First-principles data

r²SCAN gives cubic Nd6Pd13Zn4 in Im-3m a mean Bader charge (Nd) of 1.56 e, a mean Bader charge (Pd) of -0.76 e and a mean Bader charge (Zn) of 0.14 e.

r²SCAN predicts that CaMnIrSi2 in I-4m2 has a mean Bader charge (Ca) of 1.38 e, a mean Bader charge (Mn) of 0.49 e, a mean Bader charge (Ir) of -1.77 e and a mean Bader charge (Si) of -0.05 e.

r²SCAN gives RbSeO3F in Pnma a mean Bader charge (Rb) of 0.92 e, a mean Bader charge (Se) of 2.95 e, a mean Bader charge (O) of -1.07 e and a mean Bader charge (F) of -0.66 e.

r²SCAN gives Mo2SbS2 in P21/m a mean Bader charge (Mo) of 0.93 e, a mean Bader charge (Sb) of -0.35 e and a mean Bader charge (S) of -0.76 e.

r²SCAN predicts that rhombohedral Sc4MgPdCu2 in R-3m has a mean Bader charge (Sc) of 1.41 e, a mean Bader charge (Mg) of 1.09 e, a mean Bader charge (Pd) of -2.12 e and a mean Bader charge (Cu) of -2.30 e.

r2SCAN+rVV10 predicts that monoclinic Pd(BF4)F in C2/c has a mean Bader charge (Pd) of 1.23 e, a mean Bader charge (B) of 2.52 e and a mean Bader charge (F) of -0.75 e.

r²SCAN predicts that monoclinic InF2 in C2/c has a mean Bader charge (In) of 1.57 e and a mean Bader charge (F) of -0.79 e.

r²SCAN predicts that rhombohedral Y2Ni2Ir5 in R-3m has a mean Bader charge (Y) of 1.82 e, a mean Bader charge (Ni) of 0.03 e and a mean Bader charge (Ir) of -0.74 e.

r²SCAN gives orthorhombic Ti2Bi in Cmcm a mean Bader charge (Ti) of 0.69 e and a mean Bader charge (Bi) of -1.39 e.

r2SCAN+rVV10 gives Ni2CuBi4 in Cmcm a mean Bader charge (Ni) of -0.33 e, a mean Bader charge (Cu) of -0.03 e and a mean Bader charge (Bi) of 0.17 e.

r2SCAN+rVV10 predicts that orthorhombic SrLa2Se4 in Cmcm has a mean Bader charge (Sr) of 1.55 e, a mean Bader charge (La) of 1.85 e and a mean Bader charge (Se) of -1.31 e.

r²SCAN predicts that tetragonal Mg3Rh4Sn in P4/mmm has a mean Bader charge (Mg) of 1.60 e, a mean Bader charge (Rh) of -1.33 e and a mean Bader charge (Sn) of 0.55 e.

r2SCAN+rVV10 gives monoclinic Y3Ag4AlS8 in C2/m a mean Bader charge (Ag) of 0.48 e, a mean Bader charge (Y) of 2.02 e, a mean Bader charge (Al) of 2.30 e and a mean Bader charge (S) of -1.28 e.

r2SCAN+rVV10 gives BaBe2SnCl8 in R-3 a mean Bader charge (Ba) of 1.67 e, a mean Bader charge (Be) of 1.72 e, a mean Bader charge (Sn) of 1.40 e and a mean Bader charge (Cl) of -0.81 e.

r²SCAN predicts that tetragonal Sr2AlO3F in P4/nmm has a mean Bader charge (Sr) of 1.60 e, a mean Bader charge (Al) of 2.57 e, a mean Bader charge (O) of -1.63 e and a mean Bader charge (F) of -0.88 e.

r²SCAN gives orthorhombic TmPdGa in Pnma a mean Bader charge (Tm) of 1.62 e, a mean Bader charge (Pd) of -1.37 e and a mean Bader charge (Ga) of -0.25 e.

r²SCAN gives orthorhombic Fe6CoIr in Cmmm a mean Bader charge (Fe) of 0.24 e, a mean Bader charge (Co) of -0.15 e and a mean Bader charge (Ir) of -1.27 e.

r2SCAN+U gives CuMnRuO6 in C2/c a mean Bader charge (Cu) of 1.34 e, a mean Bader charge (Mn) of 2.01 e, a mean Bader charge (Ru) of 2.22 e and a mean Bader charge (O) of -0.93 e.

r²SCAN gives rhombohedral NaBa3PdO6 in R-3c a mean Bader charge (Na) of 0.86 e, a mean Bader charge (Ba) of 1.55 e, a mean Bader charge (Pd) of 1.49 e and a mean Bader charge (O) of -1.17 e.

r²SCAN predicts that monoclinic La2C2Te in C2/c has a mean Bader charge (La) of 1.70 e, a mean Bader charge (C) of -1.04 e and a mean Bader charge (Te) of -1.31 e.

r²SCAN gives tetragonal MnFePt2 in P4/mmm a mean Bader charge (Mn) of 0.93 e, a mean Bader charge (Fe) of 0.80 e and a mean Bader charge (Pt) of -0.87 e.

r²SCAN predicts that hexagonal YPd2 in P6/mmm has a mean Bader charge (Y) of 1.80 e and a mean Bader charge (Pd) of -0.90 e.

r2SCAN+rVV10 predicts that monoclinic USe2Cl2 in C2/m has a mean Bader charge (U) of 2.14 e, a mean Bader charge (Se) of -0.42 e and a mean Bader charge (Cl) of -0.65 e.

r²SCAN predicts that tetragonal Sr2RhIr3Ge4 in P-4m2 has a mean Bader charge (Sr) of 1.41 e, a mean Bader charge (Rh) of -0.53 e, a mean Bader charge (Ir) of -1.13 e and a mean Bader charge (Ge) of 0.27 e.